DFT results

According to rev-vdW-DF2, Si2H6 on Ir(111) with 7.8 preadsorbed Si atoms per nm² (cell cross-section 1.03 nm^2) has a longest Si-H bond length in the adsorbate of 1.50 angstrom and a Si-Si bond length of the adsorbed species of 2.35 angstrom. At the transition-state theory on optB88-vdW//r²SCAN+rVV10 level, the reaction [C4H4S]* + Mo(CO)6 → [C4H4S]Mo(CO)5* + CO at a full inhibitor layer of thiophene (bound by thiophene → C4H4S*; 2.7 per nm²) on bare W(110) (1.48 nm² cell, gas at 10 Pa) (remark: not checked against measurements; from a constrained structure, not a true saddle; the top may be a constrained point on the way into the layer; with estimated vibrations) shows an Arrhenius activation energy for reaction from the adsorbed state (250 °C) of 0.72 eV, a log10 of the forward rate constant from the adsorbed state (s⁻¹) at 250 °C of 3.4 and a lg of the reactive collision probability at the surface at 250 °C of -7.3.